DFT results

Tc on Al's site in wurtzite AlN in P63mc (charge +2, spin 1, about C3v symmetry, nucleus: N with 4 Al at 1.87 to 1.90 Å, 3.7 Å from the atom with the most spin, mean of 6 alike) was studied in DFT-HSE06, where its ¹⁴N isotropic hyperfine coupling constant equals 0.41 MHz, its axial part b of the ¹⁴N hyperfine interaction (A∥ = a_iso + 2b) equals 0.14 MHz, its e²Qq/h (¹⁴N) equals 0.05 MHz, its integrated spin magnetization in the atom's Voronoi volume equals 0.004 electrons and its site-projected net spin of p character (PAW sphere) equals 0.002 electrons.